Calculated properties

GGA-PBEsol run on Rh (Fm-3m), randomly placed F atoms on Rh sites, 5.8 per 100 lattice sites (remark: many defects may have changed form on relaxing) finished: g(EF), electronic density of states per atom at the Fermi level = 1.3 states/(eV atom)
r2SCAN+rVV10 run on HBr/a-Al₂O₃ (coverage 2.7 nm⁻², clean starting surface), removal of one surface atom as H2O(g), periodic surface cell, 1.11 nm² in area (remark: not checked against measurements; a rebuilt layer, which a real surface needn't reach; an upper bound; one patch of a glass that a learned potential made) finished: lowest removal energy found among the sites, with any ligands supplied by the surface = 2.54 eV
binary-encounter-Bethe (BEB) theory on G0W0 levels//ωB97X-D3(BJ) run on gaseous WSCl4, name: tetrachlorosulfidotungsten (remark: not checked against measurements) finished: total electron-impact ionization cross section Q_ion(12 eV) = 0.471 Å², total electron-impact ionization cross section Q_ion(15 eV) = 3.36 Å², total electron-impact ionization cross section Q_ion(20 eV) = 9.02 Å², total electron-impact ionization cross section Q_ion(30 eV) = 16.1 Å², total electron-impact ionization cross section Q_ion(50 eV) = 21.4 Å², total electron-impact ionization cross section Q_ion(70 eV) = 22.1 Å²
PBE0-D3(BJ) on r2SCAN+rVV10 geometries run on P-doped amorphous SiO2 (PSG) with eight Si atoms for every P atom (simulation cell Si₃₂P₄O₇₄), reaction P=O + H2 → P(H)-OH of one molecule with one P=O bond, for a typical P=O bond of 1.45 Å, d(P–O) = 1.45, 1.55, 1.58, 1.58 Å at the attacked P, doubly bonded O coordinated to 1 P (remark: the glass is a bond-switching model) finished: calculated HOMO–LUMO gap at Γ of the initial molecule-free cell = 7.51 eV, calculated reactant-state energy gap of the cell at the Gamma point (molecule alongside) = 7.56 eV, calculated transition-state band gap at Γ = 6.21 eV, calculated supercell band gap at Γ in the product state = 7.48 eV
r2SCAN on r2SCAN+rVV10 geometries run on hydroxylated hexagonal La2O3(0001), with 10.0 OH per nm², surface O atom (bonded to 4 La; 3.4 Å below the adsorbate-free surface's top heavy atom) beside reacted ClF3 (split into ClF2 (on La) and F (on La)), coverage 0.83 per nm² (remark: one of several forms of this termination; the surface is metastable, as it has a lower form; other products may be lower) finished: Bader effective charge of oxygen in the ground state = -1.40 e
rev-vdW-DF2 run on Ta(110) (clean surface), ordered monolayer of the phosphonic acid C12H11O3P (R-PO(OH)2 → RPO3H* + ½ H2, R = biphenyl-4-yl), molecules packed at 5.21 per nm², 2 to a cell (remark: a proton has passed between the heads, so the equation gives their average form) finished: avg. no. of bonds to substrate = 2 per molecule, mean bond length between adsorbate O and surface Ta = 2.15 Å
r2SCAN+rVV10 run on 2×1-reconstructed clean Si(001) surface at −1.5% biaxial in-plane strain, neutral Te atom on Si's site, slab model with a 2.29 nm² lateral cell (remark: includes a rearrangement of the surface) finished: mean Te–host bond length ⟨d⟩ at a site in the outermost atomic layer = 2.65 Å, average length of the Te–host bonds in the third atomic layer, directly beneath a dimer row = 2.59 Å, mean Te–host bond length in the fourth atomic layer (under a dimer row) = 2.78 Å
r²SCAN run on amorphous Ga-Zn oxide (Ga:Zn = 1:1), Ga atom (with a share of the trapped electrons; neighbours O at 1.88, 1.91 and 1.92 Å; nearest metal Ga at 2.54 Å; 1.66 Å from the defect) at an O vacancy (charge 0; the missing O was bonded to 2 Ga and 1 Zn; nearest metals Ga at 1.5 Å, Ga at 1.7 Å, Zn at 2.5 Å, Ga at 3.5 Å and Ga at 3.8 Å) (remark: a learned potential made the glass) finished: number of s electrons gained within the atom's sphere on introducing the defect = 0.08
HISS run on V_O with 2 added H near the a-ZrO₂/a-Al₂O₃ interface, in the amorphous Al₂O₃, 0.1 Å away from interface 1 (remark: one site in one model; a metastable level in HSE06; the glass itself may hold the carrier; the same calculation in HSE06 missed its lab check) finished: thermodynamic charge-state transition energy (+2/+1) measured from the valence band top of amorphous ZrO₂ = 4.95 eV
r2SCAN+rVV10 run on short-circuited W(110)/Pca2_1-Hf₀.₅Zr₀.₅O₂(001)/W(110) heterostructure, 8 cation planes thick, ordered alloy, bcc W strained to fit the film, abrupt single-domain model, polarization counted from cubic fluorite, with Zr in place of all the outermost cations at its top interface (remark: not checked against measurements) finished: polarisation-induced change in mean electron barrier Δφn (both interfaces, up state minus down state) = 0.02 eV, energy difference between polarization states (up minus down) = -0.02 J m⁻², voltage on the top electrode that equalizes the depths of the two ferroelectric wells, to first order = 0.02 V
PBEsol ΔSCF on r2SCAN+rVV10 geometries run on clean β-Si₃N₄(101̄0) surface, C atom (in C6H17HfN3; bonded to 3 H and N; 4.6 Å above the adsorbate-free surface's top heavy atom; one of 3 alike) of reacted Hf(NMe2)4 (split into C6H17HfN3 (on N and Si), H (on N) and C2H6N (on Si)), adsorbed at a surface density of 0.76 × 10¹⁴ per cm² (remark: not checked against measurements; other products may be lower) finished: core-level C 1s binding-energy shift relative to C bonded to 3 H and N in gaseous Hf(NMe2)4, a mean over 8 such atoms = 1.44 eV
HSE06 run on S-decorated O vacancy near the interface of amorphous La₂O₃ on amorphous SiO₂, in the amorphous La₂O₃, 1.8 Å away from interface 1 (remark: one site in one model; a broken-symmetry spin state; its depth differs with its charge) finished: total spin moment in charge state -2 = 0.00 μB, d_min of the S atom (bond to La, q = -2) = 2.924 Å, partial charge of the sulfur atom from intrinsic atomic orbitals, charge state -2 = -0.59 e, maximum Hirshfeld spin moment on a single atom (La), charge state -2 = -0.29 μB